Calculated properties

1. Na5Y4Si4O17 [I-4]: r2SCAN meta-GGA shear modulus 53 GPa, Young's modulus 138 GPa
2. cubic Cu₆ZnO₈ [Fm3̄m]: r2SCAN meta-GGA shear modulus 35 GPa, Young's modulus 99 GPa
3. orthorhombic YB₃O₆ [Pbcn]: r2SCAN+rVV10 shear modulus 62 GPa, Young's modulus 160 GPa
4. CsNa3In4Te8 [Pccm]: r2SCAN+rVV10 shear modulus 10 GPa, Young's modulus 27 GPa
5. orthorhombic La₄Y₈Ni₈Cu₄Si₂₀SeS₃ [Pmm2]: r2SCAN meta-GGA shear modulus 64 GPa, Young's modulus 160 GPa
6. cubic Co₃Rh₁₂Ga [Im3̄m]: r2SCAN meta-GGA shear modulus 114 GPa, Young's modulus 298 GPa
7. LaDyO2Cl2 [P4mm]: r2SCAN+rVV10 shear modulus 39 GPa, Young's modulus 102 GPa
8. trigonal Bi₂Te₃O₁₂ [P3̄m1]: r2SCAN meta-GGA shear modulus 42 GPa, Young's modulus 106 GPa
9. rhombohedral YThN₂ [R3̄m]: r2SCAN meta-GGA shear modulus 101 GPa, Young's modulus 254 GPa
10. tetragonal Ti₃Re₂AuHg [I4mm]: r2SCAN meta-GGA shear modulus 76 GPa, Young's modulus 201 GPa
11. cubic Y₂Se₃ [Ia3̄]: r2SCAN meta-GGA shear modulus 23 GPa, Young's modulus 61 GPa
12. hexagonal V₂SiC [P6₃/mmc]: r2SCAN meta-GGA shear modulus 130 GPa, Young's modulus 326 GPa
13. orthorhombic Cu₂ZnGeSe₂S₂ [Pmn2₁]: r2SCAN meta-GGA shear modulus 33 GPa, Young's modulus 87 GPa
14. orthorhombic ZrPtGe [Pnma]: r2SCAN meta-GGA shear modulus 89 GPa, Young's modulus 229 GPa
15. tetragonal La₂Pt₆Si [P4mm]: DFT-LDA shear modulus 57 GPa, Young's modulus 154 GPa
16. monoclinic BiW₂O₇ [P2/c]: r2SCAN meta-GGA shear modulus 74 GPa, Young's modulus 178 GPa